| Crystal | Case | Theory | Remark | Infrared intensity per cell for polarization perpendicular to the surface [km/mol] |
|---|---|---|---|---|
| otherwise H-passivated Si(001)-(2×1) surface | band of the Si-H stretch of SiH bonded to three Si (one mode per cell) at the reacting site after the step Si2H6(g) → Si2H5* + H* (at the two atoms of one dimer (bare Si and bare Si)), 2.4 nm² surface cell | rev-vdW-DF2 | not checked against measurements; the product may have lower forms | 12 |
| α-cristobalite SiO₂(101) surface with 4.9 single silanol groups per nm² | band of the rock of CH3 bonded to N (the 3rd highest in wavenumber of 4 such; one mode per cell) at the reacting site after the step O-H* + SiMe2(NMe2)2 → O-SiMe2(NMe2)* + HNMe2, 1.6 nm² surface cell | r2SCAN+rVV10 | not checked against measurements; the product may have lower forms | 41 |